| Crystal | Symmetry | Functional | Remark | Result |
|---|---|---|---|---|
| Sr3BiO6 | R-3 | MACE-MPA-0 (machine-learned potential) | - | elastic constant C44 30.09 GPa; Poisson's ratio (Hill average) 0.283 |
| rhombohedral MgCdSeTe | No. 160 | DFT (r2SCAN) | - | elastic constant C44 13.03 GPa; Poisson's ratio (Hill average) 0.342; longitudinal speed of sound in a polycrystal 3.716 km/s; transverse speed of sound in a polycrystal 1.821 km/s; elastic Debye temperature 194.5 K |
| tetragonal Cd2ZnSeTe2 | No. 119 | Stillinger-Weber (force field) | - | elastic constant C44 25.21 GPa; Poisson's ratio (Hill average) 0.299; longitudinal speed of sound in a polycrystal 3.695 km/s; transverse speed of sound in a polycrystal 1.977 km/s; elastic Debye temperature 211.8 K |
| tetragonal PdNi3 | No. 123 | MEAM (force field) | - | elastic constant C44 107.3 GPa; Poisson's ratio (Hill average) 0.316; longitudinal speed of sound in a polycrystal 5.466 km/s; transverse speed of sound in a polycrystal 2.833 km/s; elastic Debye temperature 412.1 K |
| tetragonal TaNi2Al5 | No. 139 | PET-OMat-S (machine-learned potential) | - | elastic constant C44 99.21 GPa; Poisson's ratio (Hill average) 0.266; longitudinal speed of sound in a polycrystal 6.090 km/s; transverse speed of sound in a polycrystal 3.437 km/s; elastic Debye temperature 471.9 K |
| Nb2RuAl3 | P63/mmc | MACE-MPA-0 (machine-learned potential) | - | elastic constant C44 74.89 GPa; Poisson's ratio (Hill average) 0.287; longitudinal speed of sound in a polycrystal 6.075 km/s; transverse speed of sound in a polycrystal 3.321 km/s; elastic Debye temperature 438.8 K |
| Ba2Ag2AsSb | P-6m2 | DFT (PBEsol) | - | elastic constant C44 27.37 GPa; Poisson's ratio (Hill average) 0.248; longitudinal speed of sound in a polycrystal 3.615 km/s; transverse speed of sound in a polycrystal 2.093 km/s; elastic Debye temperature 226.2 K |
| trigonal InAlPSb | No. 156 | PET-OMat-S (machine-learned potential) | - | elastic constant C44 19.36 GPa; Poisson's ratio (Hill average) 0.309; Vickers hardness (empirical estimate) 3.209 GPa |
| tetragonal SrIrPdGa2 | No. 129 | PET-OMat-S (machine-learned potential) | - | elastic constant C44 31.72 GPa; Poisson's ratio (Hill average) 0.417; longitudinal speed of sound in a polycrystal 3.631 km/s; transverse speed of sound in a polycrystal 1.366 km/s; elastic Debye temperature 169.9 K |
| tetragonal Mg3MnO4 | No. 139 | SevenNet-0 (machine-learned potential) | not the ground state | elastic constant C44 82.21 GPa; Poisson's ratio (Hill average) 0.273; longitudinal speed of sound in a polycrystal 7.710 km/s; transverse speed of sound in a polycrystal 4.307 km/s; elastic Debye temperature 658.8 K |
| hexagonal Au3Zn | No. 187 | SevenNet-0 (machine-learned potential) | - | elastic constant C44 16.16 GPa; Poisson's ratio (Hill average) 0.452; longitudinal speed of sound in a polycrystal 3.011 km/s; transverse speed of sound in a polycrystal 0.894 km/s; elastic Debye temperature 116.7 K |
| tetragonal CaMg2CdSe4 | No. 139 | DFT-LDA | - | elastic constant C44 31.59 GPa; Poisson's ratio (Hill average) 0.264; longitudinal speed of sound in a polycrystal 4.857 km/s; transverse speed of sound in a polycrystal 2.751 km/s; elastic Debye temperature 326.7 K |